Q: What does r2SCAN on r2SCAN+rVV10 geometries give for a C atom (bonded to 3 H and In; one of 2 alike) of intact adsorbed InMe2(OiPr) on α-cristobalite SiO2 (101) with silanol number α_OH = 4.9 nm⁻² (single silanols) (coverage = 0.61/nm2) (remark: at best metastable, as a reacted form is lower)?
A: The ground-state Bader charge of C is -0.43 e, the Bader charge of C with the core hole (hole charge included) is -1.23 e, the core-hole-induced increase in the adsorbate's Bader electron count (overestimates CT) is 0.07 and the spread of the C 1s initial-state shifts across like atoms (highest minus lowest) is 0.15 eV.

Q: What does r2SCAN on r2SCAN+rVV10 geometries give for a C atom (bonded to 2 H and 2 C; one of 4 alike) of intact adsorbed HexSH on bare Cu(111) (coverage 0.67 per nm²)?
A: The ground-state Bader charge of C is 0.00 e, the Bader charge of C with the core hole (hole charge included) is -1.07 e, the core-hole-induced increase in the adsorbate's Bader electron count (overestimates CT) is 0.31 and the spread of the C 1s initial-state shifts across like atoms (highest minus lowest) is 0.64 eV.

Q: What does r2SCAN on r2SCAN+rVV10 geometries give for a C atom (bonded to O and Co; C-O 1.14 Å, C-Co 1.78 Å; one of 3 alike) of intact adsorbed dicobalt hexacarbonyl tert-butylacetylene on clean (0001) face of Al2O3 in the alpha phase (coverage = 0.73/nm2) (remark: a bond of the surface opens; less sure, as electrons probably drifted into a level that the hole pulls down)?
A: The Bader charge of C with the core hole (hole charge included) is 0.44 e and the core-hole-induced increase in the adsorbate's Bader electron count (overestimates CT) is 0.17.

Task: estimate the r2SCAN on r2SCAN+rVV10 geometries result for a C atom (bonded to 3 H and C) of intact adsorbed EtCOOH on clean anatase-TiO2(101) slab (coverage = 0.86/nm2).
Answer: ground-state Bader charge of C 0.08 e, Bader charge of C with the core hole (hole charge included) -1.09 e and core-hole-induced increase in the adsorbate's Bader electron count (overestimates CT) 0.09

Q: What does r2SCAN on r2SCAN+rVV10 geometries give for a C atom (in C6H17HfN2O; bonded to 3 H and C; one of 2 alike) of the adsorbed product of the step O-Hf(NEtMe)3* + H2O → O-Hf(NEtMe)2(OH)* + HNEtMe (earlier: Hf(NEtMe)4 binds at O-H and loses NEtMe as HNEtMe) on amorphous HfO2 bearing 6.7 OH groups per square nanometer (coverage = 0.84/nm2) (remark: one small patch, and a learned potential made the glass; the product may have lower forms)?
A: The ground-state Bader charge of C is 0.11 e, the Bader charge of C with the core hole (hole charge included) is -1.07 e, the core-hole-induced increase in the adsorbate's Bader electron count (overestimates CT) is 0.10 and the spread of the C 1s initial-state shifts across like atoms (highest minus lowest) is 0.20 eV.

Task: estimate the r2SCAN on r2SCAN+rVV10 geometries result for a C atom (in C6H18N3Si; bonded to 2 H and N, and to Si of the surface) of reacted SiH(NMe2)3 (split into C6H18N3Si (on N and Si) and H (on N)) on bare β-Si3N4(0001) (coverage 0.67 per nm²) (remark: the surface is metastable, as it has a lower form; other products may be lower).
Answer: ground-state Bader charge of C -0.25 e, Bader charge of C with the core hole (hole charge included) -0.98 e and core-hole-induced increase in the adsorbate's Bader electron count (overestimates CT) 0.24

Task: estimate the r2SCAN on r2SCAN+rVV10 geometries result for a C atom (bonded to 2 C and Co, and to Mo of the surface) of intact adsorbed dicobalt hexacarbonyl tert-butylacetylene on bare Mo(110) (coverage 0.65 per nm²) (remark: partly dissociated, with a bond stretched by over 18%).
Answer: ground-state Bader charge of C -0.33 e, Bader charge of C with the core hole (hole charge included) -1.16 e and core-hole-induced increase in the adsorbate's Bader electron count (overestimates CT) 0.95

Q: What does r2SCAN on r2SCAN+rVV10 geometries give for a C atom (bonded to 3 H and N; C-N 1.45 Å; one of 9 alike) of intact adsorbed Ta(NMe2)5 on hydroxylated m-ZrO2(-111) at a bridging OH coverage of 4.5 nm⁻² (coverage = 0.75/nm2) (remark: at best metastable, as a reacted form is lower; a bond of the surface opens)?
A: The ground-state Bader charge of C is 0.35 e, the Bader charge of C with the core hole (hole charge included) is -0.75 e, the core-hole-induced increase in the adsorbate's Bader electron count (overestimates CT) is 0.08 and the spread of the C 1s initial-state shifts across like atoms (highest minus lowest) is 0.50 eV.